Computed values

Q: What does r²SCAN give for Na3Ta12O31 in Pm?
A: The incompressibility is 182 GPa.

Task: estimate the r²SCAN result for Th2PbC in R-3m.
Answer: incompressibility 88 GPa

Task: estimate the r²SCAN result for Zr2Cr4Si5 in Ibam.
Answer: incompressibility 125 GPa

Task: estimate the r²SCAN result for Hf2MoGe2 in P4/mbm.
Answer: incompressibility 172 GPa

Q: What does r²SCAN give for CaMgZn4 in F-43m?
A: The incompressibility is 61 GPa.

Task: estimate the r²SCAN+rVV10 result for Sr2Rh7P6 in P-42_1m.
Answer: incompressibility 148 GPa

Q: What does r²SCAN+U give for FeS2O6 in P-1?
A: The incompressibility is 34 GPa.

Q: What does r²SCAN give for NiSbO4 in Cmmm?
A: The incompressibility is 200 GPa.